First-principles data

crystal  space group  system  theory  remark  surface energy σ [J/m2]
Ta4Nb (001) surface  I4/m  8.2-Å-thick slab  DFT-r2SCAN  -  2.62
CoMoP2  P63/mmc  (10-10) surface, 14.2 Å film  DFT-r2SCAN  -  2.10
IrSbTe (001) surface  P213  12.8-Å-thick slab  DFT-PBEsol  -  1.18
SrLaIr2Ga2 (11-20) surface  P-3m1  8.6-Å-thick slab  DFT-PBEsol  -  1.07
NaO3 (010) surface  Imm2  16.2-Å-thick slab  DFT-HSE06  doubtful: it includes the strain energy of another functional's geometry  0.53
Rb2CuVS4  Fddd  (010) surface, 6.6 Å film  DFT-r2SCAN  -  0.26
CaRhSb2 (11-20) surface  R3m  6.4-Å-thick slab  DFT-HSE06  doubtful: it includes the strain energy of another functional's geometry  0.77
LaYRuPd (110) surface  F-43m  9.9-Å-thick slab  DFT-r2SCAN  -  1.04
YNiCu  Pmma  (100) surface, 10.0 Å film  DFT-r2SCAN  -  1.53
Cu2In2Sb  C2/m  (100) surface, 12.9 Å film  MACE-MPA-0 (machine-learned potential)  -  0.39
SrMg4  I4/m  (110) surface, 20.3 Å film  BLYP  doubtful: it includes the strain energy of another functional's geometry  0.34
Fe2HfSi2 (010) surface  Pbcm  13.9-Å-thick slab  vdW-DF-C09  doubtful: it includes the strain energy of another functional's geometry  2.85
V4Mo5  I4/mmm  (110) surface, 19.4 Å film  DFT-r2SCAN  -  2.85
HgZn2S2Se  P3m1  (11-20) surface, 4.0 Å film  DFT-r2SCAN  -  0.29
In2Te (010) surface  Cmcm  12.9-Å-thick slab  DFT-r2SCAN  -  0.34
MgCd2Zn2Se5 (11-20) surface  R3m  8.3-Å-thick slab  DFT-r2SCAN  -  0.37